Computed values

Calculations on gaseous TiEtCl3⁻ (doublet, anion of: trichloro(ethyl)titanium) with ωB97X-D3(BJ) yield a zero-point energy correction of 1.820 eV.
With ωB97X-D3(BJ), we obtain for gaseous ZnH(NEtMe) (name: (ethylmethylamido)hydridozinc) a zero-point energy correction of 3.177 eV.
Calculations on gaseous TiI (name: titanium monoiodide) with ωB97X-D3(BJ) yield a zero-point energy correction of 0.017 eV and a vibrational constant ωe of 268 cm⁻¹.
With ωB97X-D3(BJ), we obtain for gaseous Zr(vinyl)(OMe)3 (name: trimethoxo(vinyl)zirconium) a zero-point energy correction of 4.514 eV.
Calculations on gaseous W(O)H⁺ (triplet, cation of: hydridooxotungsten) with ωB97X-D3(BJ) yield a zero-point energy correction of 0.246 eV.
With ωB97X-D3(BJ), we obtain for gaseous CoCp(CO)(NH3)⁺ (doublet, cation of: ammine(carbonyl)(cyclopentadienyl)cobalt) a zero-point energy correction of 3.625 eV.
Calculations on gaseous SnMeI (name: iodo(methyl)tin) with ωB97X-D3(BJ) yield a zero-point energy correction of 0.975 eV, a lowest normal-mode frequency (harmonic) of 96 cm⁻¹ and a highest ν_harm of 3153 cm⁻¹.
Calculations on gaseous ZrHF2 (name: difluorohydridozirconium) with ωB97X-D3(BJ) yield a zero-point energy correction of 0.227 eV.
With ωB97X-D3(BJ), we obtain for gaseous ZrBr3⁺ (singlet, cation of: zirconium tribromide) a zero-point energy correction of 0.079 eV.
With ωB97X-D3(BJ), we obtain for gaseous CMe2⁻ (doublet, anion of: dimethylcarbon) a zero-point energy correction of 2.014 eV.
Calculations on gaseous BHMeCl⁻ (doublet, anion of: chloro(methyl)borane) with ωB97X-D3(BJ) (remark: the ion is at best metastable) yield a zero-point energy correction of 1.306 eV, a lowest normal-mode frequency (harmonic) of 204 cm⁻¹ and a highest ν_harm of 3076 cm⁻¹.
With ωB97X-D3(BJ), we obtain for gaseous Ti(NHMe)4⁻ (doublet, anion of: tetrakis(methylamido)titanium) a zero-point energy correction of 5.738 eV.